First-principles data

Within hybrid DFT (HSE06), C on Si's site next to Mg on Si's site in 4H-SiC (space group P63mc) (4H polytype, charge -1, spin 1/2, on the quasi-cubic site of Si and the quasi-cubic site of Si, about C1 symmetry, nucleus: C with 3 Si at 1.82 to 1.83 Å and 1 Mg at 2.08 Å, 3.42 Å from the atom with the most spin) (remark: rough, as it's sensitive to the k-mesh) is found to have a smallest-magnitude principal value of the ¹³C hyperfine tensor of 2.29 MHz, a ¹³C hyperfine principal value A_2 (intermediate in magnitude) of 2.33 MHz, a largest-magnitude principal value of the ¹³C hyperfine tensor of 11.2 MHz and a part of the ¹³C hyperfine constant a_iso due to core-electron spin polarization of -2.95 MHz.
A substitutional Mo dopant (Mo_C) in diamond (carbon) (charge 0, spin 1, about Td symmetry, nucleus: C with 4 C at 1.53 to 1.55 Å, 4.38 Å from the atom with the most spin, mean of 12 alike) was studied in hybrid DFT (HSE06), where its smallest-magnitude principal value of the ¹³C hyperfine tensor equals 0.39 MHz, its ¹³C hyperfine principal value A_2 (intermediate in magnitude) equals 0.42 MHz, its largest-magnitude principal value of the ¹³C hyperfine tensor equals 1.07 MHz and its part of the ¹³C hyperfine constant a_iso due to core-electron spin polarization equals 0.02 MHz.
Within hybrid DFT (HSE06), a defect pair of C replacing N and Mg replacing Al (C_N–Mg_Al) in wurtzite aluminium nitride (space group P6_3mc) (charge +1, spin 1/2, about C1 symmetry, nucleus: C with 1 N at 1.59 Å, 3 Al at 1.93 to 2.25 Å and 1 Mg at 2.37 Å, part of the defect and with the most spin) (remark: this charge is never the stable one) is found to have a smallest-magnitude principal value of the ¹³C hyperfine tensor of 1.55 MHz, a ¹³C hyperfine principal value A_2 (intermediate in magnitude) of 2.97 MHz, a largest-magnitude principal value of the ¹³C hyperfine tensor of 186 MHz and a part of the ¹³C hyperfine constant a_iso due to core-electron spin polarization of -69.9 MHz.
A defect pair of C replacing N and O replacing N (C_N–O_N) in zinc-blende boron nitride (charge +1, spin 1/2, about C1 symmetry, nucleus: C with 4 B at 1.53 to 1.72 Å, part of the defect and with the most spin) was studied in hybrid DFT (HSE06), where its smallest-magnitude principal value of the ¹³C hyperfine tensor equals -31.1 MHz, its ¹³C hyperfine principal value A_2 (intermediate in magnitude) equals -31.3 MHz, its largest-magnitude principal value of the ¹³C hyperfine tensor equals 95.1 MHz and its part of the ¹³C hyperfine constant a_iso due to core-electron spin polarization equals -46.4 MHz.